Simulation summary

When Y2Au6Si3 (P-62m) is calculated with r2SCAN, the C11 is 173 GPa, the C12 is 112 GPa, the C13 is 75.9 GPa, the C33 is 156 GPa and the C44 is 20.2 GPa.